DFT results

According to r2SCAN+rVV10, the band of the bend of CH bonded to two C and Hf (the 5th highest in wavenumber of 6 such; 2 modes per cell) at the reacting site before the step O-H* + (O)2Hf(C5H5)(NMe2)* → (O)3Hf(C5H5)* + HNMe2 (earlier: HfCp(NMe2)3 binds at O-H and loses NMe2 as HNMe2, then the grafted group loses NMe2 as HNMe2 to another O-H) on amorphous SiO2 with 4.1 OH per nm² (1.5 nm² cell) (remark: such values missed their lab check in r2SCAN+rVV10; one small patch, and a learned potential made the glass) has a harmonic wavenumber of the lowest mode in the band of 909 cm^-1 and a harmonic wave number of the uppermost mode in the band of 923 cm^-1.